Calculated properties

aqueous species Ru(SO4)(OH)(H2O)4⁻, octahedral, singlet, ligand bound by 1 sulfuryl O; ligand, in any protonation state: sulfate by ωB97M-V/SMD//B3LYP-D4 with no outer waters → HOMO energy -7.234 eV, LUMO energy level (E_LUMO, potentially a diffuse state) 0.640 eV, implicit solvation energy -423.8 kJ/mol, dipole moment μ about the centre of mass 20.03 D
the reaction Hf(CpH)Cl2* → HfCl2* + CpH* on Hf/N-terminated HfN(100) by optB88-vdW//rev-vdW-DF2 (remark: this method puts whole depositions too far uphill) → reaction energy E_rxn, non-interacting separate adsorbates 0.37 eV
AlCl2 on AlCl-precovered Rh(111) (9.9 AlCl/nm²), surface cell area 1.01 nm² by optB88-vdW//rev-vdW-DF2 (remark: the same calculation in rev-vdW-DF2 missed its lab check on clean surfaces; an adsorbed state may be short-lived) → formation energy E_f with respect to solid aluminum and gaseous HCl and H2 -2.83 eV
4H-SiC, Si_C-Al_Si pair, 4H polytype, charge 0, spin 1/2, on the quasi-cubic site of C and the quasi-cubic site of Si, about C3v symmetry, nucleus: Si with 3 Si at 2.16 to 2.17 Å and 1 Al at 2.36 Å, part of the defect and with the most spin by DD-PBE0 on HSE06 geometries → integrated spin magnetization in the atom's Voronoi volume 0.394 electrons
antiparallel bilayer of CdI2-type ZnBr2 on HfSe2 in AbC CbA stacking, sites labeled bottom to top, uppercase for anions and lowercase for cations, strained to the same lattice parameter by optB86b-vdW (remark: not checked against measurements; sensitive to the choice of valence shells) → stacking energy with respect to AbC AcB 66.20 meV per unit cell, interlayer spacing d (between the facing atomic planes) 3.729 angstrom
AlN, Mg_Al-Ca_Al pair, charge 0, spin 1, about Cs symmetry, nucleus: Al with 4 N at 1.87 to 1.88 Å, 4.86 Å from the atom with the most spin, mean of 2 alike by DD-PBE0 on HSE06 geometries (remark: the ground state is unsure; the isotropic part lacks core polarization) → a_iso(²⁷Al) -13.9 MHz, axial part b of the aluminum-27 hyperfine interaction (A∥ = A_iso + 2b) 0.47 MHz
shorted capacitor of polar (Pca21) Hf0.5Zr0.5O2 (001) on Ti-ended TiN(111) and under W(110), 8 cation planes thick, ordered alloy, rock-salt TiN and bcc W strained to fit the film, abrupt single-domain model, polarization counted from cubic fluorite by TASK on r²SCAN+rVV10 geometries (remark: not checked against measurements; such voltages were far off in lab checks, mostly with the wrong sign) → built-in bias from the top-minus-bottom electron barrier difference at zero electric displacement 1.12 V
alpha-quartz GeO2 (P3121), F on O's site next to F on O's site, charge +1, spin 1/2, about C1 symmetry, nucleus: O with 3 Ge at 1.82 to 2.08 Å, 2.08 Å from the atom with the most spin by DFT-HSE06 (remark: this charge is never the stable one) → isotropic hyperfine parameter a for ¹⁷O -118 MHz, electron–nuclear dipolar coupling constant T for ¹⁷O (A∥ = A_iso + 2T) -13.1 MHz, ¹⁷O NQCC 7.50 MHz, electric field gradient asymmetry parameter 0.46, integrated spin magnetization in the atom's Voronoi volume 0.090 electrons, s-orbital spin population in the atom's PAW sphere 0.013 electrons
amorphous mixed oxide of indium, gallium and zinc in the atomic proportions 4:1:1, In atom (bonded to 5 O; 3.15 Å from the defect) at an O vacancy (charge +2; the missing O was bonded to 4 In; nearest metals In at 2.0 Å, In at 2.3 Å, In at 2.5 Å, In at 2.6 Å and In at 3.1 Å) by DFT-r2SCAN (remark: not checked against measurements; a learned potential made the glass; includes a lasting rearrangement of the glass; without the cell's charged background, about 0.2 eV higher per unit of positive charge; with the core hole its sign may differ) → In 1s binding energy shift without final-state effects, relative to the In average in the defect-free film 0.20 eV, defect-induced initial-state shift in the In 1s binding energy of the same atom -0.18 eV
ZnO (P63mc), hexagonal wurtzite, compressive loading parallel to [0001], cell otherwise free to deform by DFT-r2SCAN → lowest vibrational frequency of a small supercell strained 8% in compression (rigid translations removed, imaginary shown as negative) 2.27 THz
non-crystalline Ga-Zn oxide of metal composition Ga:Zn = 1:5, Ga atom (bonded to 4 O; 3.84 Å from the defect) at interstitial H (charge -1; as H on metal; nearest metals Zn at 1.7 Å, Zn at 2.0 Å, Zn at 2.4 Å, Zn at 2.5 Å and Zn at 2.9 Å) by HSE06 on r²SCAN geometries (remark: such values missed their lab check; a learned potential made the glass; usually not the lowest form at this charge) → ⁷¹Ga C_Q -12.8 MHz
Be/Ti co-doped zinc-blende AlN (8.33% Be and 8.33% Ti, as fractions of cation sites), fully relaxed, single Al40Be4Ti4N48 SQS by DFT-PBEsol (remark: not checked against measurements) → a lattice parameter 4.365 angstrom
gaseous Al(OH2), name: aquaaluminium by binary-encounter-Bethe (BEB) theory on G0W0 levels//ωB97X-D3(BJ) (remark: this method missed its lab check; a structure keeps a stray imaginary mode) → maximum total electron ionization cross section σ_max 8.17 Å²
the gas-phase reaction Pt(CO)3(PH3) → Pt(CO)2(PH3) + CO by a collision-limit estimate on ωB97M(2)//PBE0-D3(BJ) (remark: not checked against measurements) → log10(k∞,max/s⁻¹) at 200 °C 10.9, log10(k∞,max/s⁻¹) at 300 °C 12.2
ferroelectric orthorhombic HfO2, N_O-N_O pair, charge +1, spin 1/2, on the O site with 3 Hf at a mean 2.10 Å and the O site with 3 Hf at a mean 2.10 Å, about C1 symmetry, nucleus: N with 1 N at 1.37 Å and 4 Hf at 2.17 to 2.90 Å, part of the defect, 1.37 Å from the atom with the most spin by r²SCAN on HSE06 geometries (remark: the electron may be partly the host's own; the sign means little, as η is near 1) → ¹⁴N NQCC -3.51 MHz
gaseous SnH2(OMe2), name: (dimethyl ether)dihydridotin by binary-encounter-Bethe (BEB) theory on G0W0 levels//ωB97X-D3(BJ) (remark: not checked against measurements) → total electron impact ionisation cross-section at 8 eV 0.0460 Å², total electron impact ionisation cross-section at 10 eV 0.871 Å², total electron impact ionisation cross-section at 12 eV 1.99 Å², total electron impact ionisation cross-section at 15 eV 3.66 Å², total electron impact ionisation cross-section at 20 eV 6.67 Å², total electron impact ionisation cross-section at 30 eV 10.6 Å²
ZrF4 in amorphous form, reaction Zr(C2H5)* + 3 F* → Zr vacancy + ZrF3(C2H5)(g) at a top Zr atom (originally bonded to 6 F), 1.39 nm² surface cell by HSE06-D3(BJ)//r²SCAN+rVV10 (remark: not checked against measurements; one site of one small amorphous model) → desorption energy (E_des) of the etch product 2.95 eV
OH-terminated amorphous Al2O3 (7.2 OH nm⁻²), surface O atom (bonded to Al, and to W of the adsorbate; 0.5 Å below the adsorbate-free surface's top heavy atom) beside the adsorbed product of the step O-H* + WF6 → O-WF5* + HF, adsorption density 0.90 nm⁻² by r²SCAN+rVV10 (remark: one small patch, and a learned potential made the glass; the surface is metastable, as it has a lower form; the product may have lower forms) → O-Al bond distance 1.89 angstrom, O–W bond length to the adsorbate 1.77 angstrom
monoclinic ZrO2 (P21/c), Ag_Zr defect, charge 0, spin 1/2, about C1 symmetry, nucleus: O with 3 Zr at 2.08 to 2.18 Å and 1 O at 2.36 Å, 2.36 Å from the atom with the most spin by r²SCAN on HSE06 geometries (remark: a lower, rearranged state exists) → ¹⁷O NQCC -2.87 MHz, integrated spin magnetization in the atom's Voronoi volume 0.201 electrons
Ga_Si near the Si3N4/GaN polar-face interfaces, 5.6 Å from the Ga-face GaN (0001) interface (interface 1) into the amorphous Si3N4, bonded to 4 N by HISS (remark: one site in one model; shallow levels aren't counted; includes a wider rearrangement of the stack; its depth differs with its charge) → q(E_F = E_VBM), GaN 1 e, stable charge state at the CBM of GaN -1 e
bixbyite Y2O3, V_O-Al_Y pair, lowest-energy structure taken separately for each charge by DD-r²SCAN (remark: its two charges lie on unlike sites or axes; not checked against measurements) → transition level ε(2+/+) measured from the VBM 4.14 eV, pressure coefficient of ε(+2/+1) − E_V -13 meV/GPa, ∂(E_CBM − ε(+2/+1))/∂P 42 meV/GPa
a-HfO2/a-Al2O3 interface with a nearby oxygen vacancy, site in the amorphous HfO2 film, 3.0 Å off interface 1, CN = 3 (Hf) by DFT-HSE06 (remark: one site in one model) → net spin magnetic moment in charge state +1 1 μB, minimum Hf–Hf distance across the vacancy (q = +1) 3.29 angstrom, Hirshfeld spin on the main spin-bearing atom, Hf, q = +1 0.27 μB
C-type Sc2O3, N_O-Mg_Sc pair, lowest-energy structure taken separately for each charge by DFT-HSE06 (remark: the supercell may bias an open shell's anisotropy; not checked against measurements) → lowest diagonal component of the elastic dipole tensor in its principal axes, for charge state +3 and a Fermi level at the valence band edge (positive if it swells the crystal) 6.0 eV, elastic dipole tensor, middle principal component, q = +3, E_F at VBM, positive if the defect expands the lattice 9.2 eV, most positive principal value of the elastic dipole tensor for charge state +3, Fermi level pinned at the VBM (positive for an expansive defect) 12.6 eV
Bi_6 adsorbed on the (2×1) O/W(110) surface with 0.50 ML O in triply coordinated sites, best structure from the search, no reaction with the substrate by DFT-PBEsol (remark: the same calculation in r2SCAN+rVV10 missed its lab check; the flat form isn't level) → energy per atom to break the cluster up completely into isolated adatoms on the surface -0.18 eV, E_(N−1) + E_1 − E_N (adsorbed clusters and isolated adatom) 0.06 eV, E_bind per atom, free-atom reference (positive = stable) 3.17 eV, E_3 + E_3 − E_N (adsorbed clusters, N the total number of atoms) -0.91 eV
V_Si near the SiO2/4H-SiC(11-20) interface, 0.7 Å into 4H-SiC from interface 2, site bonded to 3 C + 1 O by HISS (remark: one site in one model; the defect moves or rebonds away from this site; includes a wider rearrangement of the stack; its rebonding leaves an atom further out short of a bond; the same calculation in HSE06 missed its lab check) → +1/-1 CTL referenced to the 4H-SiC VBM 2.65 eV, -1/-2 CTL referenced to the 4H-SiC VBM 3.13 eV
Mo-for-Si substitution at the Σ5 (310)[001] STGB of fluorite-structured CoSi2, 1.12 solute atoms/nm² by DFT-r2SCAN (remark: a lower structure may exist) → shortest Mo-Si contact 2.42 angstrom, shortest Mo-Co contact 2.57 angstrom, QTAIM (Bader) atomic charge of the Mo solute 0.48 e, normal expansion relative to the clean grain boundary -0.04 angstrom
a shorted capacitor of tetragonal (P42/nmc) Hf0.5Zr0.5O2 (100) between Ni(001) electrodes, 8 cation planes thick, ordered alloy, clamped to the polar phase's lattice, pseudocubic indices, fourfold axis in the plane along the polar phase's long axis, fcc Ni strained to fit the film, abrupt single-domain model by PBEsol with a finer k-mesh on r²SCAN+rVV10 geometries (remark: not checked against measurements) → excess energy over the otherwise identical capacitor with a polar film 80 meV per formula unit
bulk Cr2O3 (R-3c), etch reaction 1/2 Cr2O3(s) + 3 CH3COOH(g) → Cr(CH3COO)3(g) + 1.5 H2O(g) by RPBE//r²SCAN+rVV10 (remark: only r2SCAN+rVV10 has a lab check's verdict; the last uptake includes an O atom's return to its site) → overall reaction energy, normalised to the number of atoms removed 0.01 eV
diamond(111), with one H on each top C atom, ordered monolayer of the alkyne C20H38 (C-H* + R-C≡CH → C-CH=CHR*, R = octadecyl), 5.21 molecules per nm², 2 per cell by BEEF-vdW on rev-vdW-DF2 geometries (remark: this kind of calculation missed its lab check; such changes were mostly too negative) → change in work function after coating, taken as the vacuum-level step with band bending neglected -0.37 eV
non-crystalline Ga-Zn oxide of metal composition Ga:Zn = 5:1, O atom (neighbours Ga at 1.91 Å (which has 4 O), Ga at 1.93 Å (5 O), Ga at 1.99 Å (5 O)), melt-quench model no. 2, without defects, 1 eV smearing, energy calibration from the experimental ZnO peak position by r²SCAN with a full core hole (remark: not checked against measurements; a learned potential made the glass) → cross section at the 1st of 3 maxima in the O K-edge NEXAFS spectrum 1.30 Mb, σ_abs at O K-edge peak 2 of 3 0.57 Mb, O K-edge NEXAFS cross section at the 3rd of 3 maxima 0.85 Mb
amorphous Ga2O3, one N2 molecule by rev-vdW-DF2 on r²SCAN+rVV10 geometries (remark: not checked against measurements; a learned potential made the glass) → median over 5 cells of the minimum solution energy (relative to the free gas, negative if bound) 1.12 eV
bilayer of GaSe-type GaInTe2 (Te-Ga-In-Te from the bottom) on GaSe-type GaInTe2 (Te-In-Ga-Te from the bottom) sliding from AbbA BccB to AbbA CaaC stacking, bottom-up stacking notation, uppercase anions by r²SCAN+rVV10 (remark: not checked against measurements; the shear stress is rough) → peak shear stress between the layers 295 MPa